Computed values

compound; symmetry; system; theory; remark; result
α-cristobalite SiO2 (101) with a trimethylsiloxy grafting density of 2.4 nm⁻² and a surface OH density of 2.4 nm⁻²; -; intact adsorbed BCl3, coverage 0.61 per nm²; r2SCAN on r2SCAN+rVV10 geometries; "one of several forms of this termination; at best metastable, as a reacted form is lower"; shift of the vacuum level by the adsorbate (relative to the adsorbate-free surface) 0.52 eV
AlN; P63mc; recoiling N atom, wurtzite structure, bonded to 4 Al, 192-atom cell at 0 K, kicked about 3° off the line of one of its bonds, towards that neighbour, 3° from pointing at a bonded neighbour, 71° from the c axis, on a line that passes 0.1 Å from the Al atom 1.9 Å ahead, one trajectory after a recoil of 39.1 eV; RPBE on r2SCAN geometries; not checked against measurements; potential energy over the perfect crystal's (at the trajectory's highest frame) 27.62 eV
lone Ru adatom on Ru(0001) capped with one pseudomorphic Pd monolayer; -; -; RPBE; "the same calculation in r2SCAN+rVV10 missed its lab check on metal adatoms; the added element's arrangement is assumed"; adsorption energy from the free atom (negative if bound) -2.824 eV
Ge; -; Pd interstitial (Pd_i), with the pure elements as reservoirs; rev-vdW-DF2 with HSE06 band edges; "an unsure finite-size correction; a lower state may be missing; not checked against measurements"; "formation energy with Fermi level in mid gap 1.21 eV; most stable charge with Fermi level in mid gap 0.00 e"